Computed values

HfO2 (space group Pca21), Ti on Hf's site next to a vacancy of Hf
functional: HSE
remark: Ti_Hf–v_Hf can rearrange into a lower defect
net spin moment (charge -2): 0 μB